Computed values

crystal  space group  method  remark  CaTiO3–MgTiO3 mixing energy (Pnma endmembers as reference) [meV/atom]
Ca3MgTi4O12 (calcium magnesium titanium oxide)  Pm  rSCAN  doubtful: it includes the strain energy of another functional's geometry  18.41